Computed values

At the HSE06 level, Ni<sub>4</sub>Au (C2/m) (remark: doubtful: the cell isn't fully relaxed) shows a theoretical band gap E<sub>g</sub> of 0.00 eV. At the HSE06 level, the (010) surface of RbK2I3 (Immm) (10.7 Å film) shows a theoretical band gap E<sub>g</sub> of 4.87 eV.